Calculated properties

trigonal TlAlMo$_2$O$_8$ (P-3m1) by DFT-r2SCAN => volume 16.5 Å3/atom
orthorhombic V$_5$Os (Cmmm) by HSE03+SOC => volume 13.1 Å3/atom
ScTiAg4Al2 (P4/mmm) by DFT (LDA) => volume 16.2 Å3/atom
trigonal Mg$_3$Mn$_2$HgS$_6$ (P3m1) by LDA+U (remark: not the ground state) => volume 22.4 Å3/atom
tetragonal Cs$_2$SeCl$_4$Br$_2$ (I4/mmm) by DFT-r2SCAN => volume 32.8 Å3/atom
tetragonal Co$_2$STe (P-4m2) by DFT-PBEsol => volume 17.1 Å3/atom
MgLa2GeO6 (R-3), at 20 GPa by DFT (LDA) => volume 10.4 Å3/atom
Mg2ZrPd (P4/mmm) by mBEEF => volume 18.8 Å3/atom
tetragonal TiHf$_2$CN$_2$ (I4mm) by PET-OMAD-S (machine-learned potential) => volume 11.1 Å3/atom
MnGa4 (Im-3m), +1% biaxial strain in the (111) plane by MACE-MPA-0 (machine-learned potential) => volume 18.2 Å3/atom
tetragonal Zr$_5$TaPd$_2$Zn$_4$ (I4/mmm) by PET-MAD-S 1.6 (machine-learned potential) => volume 17.9 Å3/atom
rhombohedral Mg$_2$Hg$_2$ZnS$_5$ (R3m) by r2SCAN+D4 => volume 23.1 Å3/atom
trigonal TlCdRhCl$_6$ (P312) by PET-MAD-S 1.6 (machine-learned potential) => volume 28.8 Å3/atom
FeTe5 (C2/m) by DFT-HSE06 (remark: doubtful) => volume 30.6 Å3/atom
monoclinic Sc$_3$HF$_2$Br$_3$I$_3$ (Cm) by r2SCAN+D3(BJ) => volume 22.7 Å3/atom
cubic NaCaAs (F-43m) by mBEEF => volume 27.5 Å3/atom
hexagonal V$_2$NSb (P6$_3$/mmc) by DFT-PBEsol => volume 13.0 Å3/atom
tetragonal AuInSb (P4/nmm) by MACE-MPA-0 (machine-learned potential) => volume 25.9 Å3/atom
orthorhombic Na$_2$CdSiS$_2$Se$_2$ (Fmm2) by PET-OMAD-S (machine-learned potential) => volume 25.8 Å3/atom
trigonal SiGe (P3m1) by DFT-r2SCAN => volume 21.3 Å3/atom
orthorhombic Ti$_3$TeSe (Cmcm) by DFT (LDA) => volume 19.7 Å3/atom
hexagonal BaAuSn (P6$_3$/mmc) by HSEsol => volume 31.3 Å3/atom
Cs2Li4BrCl5 (I-42m) by DFT-r2SCAN => volume 26.1 Å3/atom
tetragonal Hf$_2$WIn (P4/mmm) by PET-OMat-S (machine-learned potential) => volume 20.3 Å3/atom